the aqueous cleavage of the Si-Br bond of SiH2(SiH3)-Br (a cluster model of silicon after a halogen's etch) by F⁻, 3 further explicit waters, etchant at 1 mol/L, associative path; PBE0-D3(BJ)/SMD//B3LYP-D4 (remark: this method missed its lab check; rough, as its top isn't a saddle); Gibbs energy barrier at 25 °C (largest rise from the reactants or any minimum reached first): 34.9 kJ/mol; log10 of the Eyring rate per bond in s⁻¹ (25 °C, 1 mol/L of etchant): 6.7
F⁻ attack in aqueous solution that breaks the Si–Si bond of SiH2-Si on a (100)-type edge of a ten-atom silicon cage passivated with hydrogen, 3 further explicit waters, etchant at 1 mol/L, direct path with no adduct; ωB97M-V/C-PCM//B3LYP-D4 (remark: this method missed its lab check); Gibbs energy barrier at 25 °C (largest rise from the reactants or any minimum reached first): 88.7 kJ/mol; log10 of the Eyring rate per bond in s⁻¹ (25 °C, 1 mol/L of etchant): -2.8
aqueous cleavage of the Si-O bond of SiH2(SiH3)-OH (a cluster model of silicon) by HF with H3O⁺, 3 further explicit waters, etchant at 1 mol/L, its parts already together, an alternative to the lowest path found, direct path with no adduct; PBE0-D3(BJ)/SMD//B3LYP-D4 (remark: this method missed its lab check); Gibbs energy barrier at 25 °C (largest rise from the reactants or any minimum reached first): 56.9 kJ/mol
hydrolysis of B(OH)2–NHSiH3 (a cluster mimicking SiBN) at the B–N bond promoted by H3PO4(aq), 3 further explicit waters, etchant at 1 mol/L, an alternative to the lowest path found, associative path; ωB97M-V/SMD//B3LYP-D4 (remark: this method missed its lab check); Gibbs energy barrier at 25 °C (largest rise from the reactants or any minimum reached first): 61.0 kJ/mol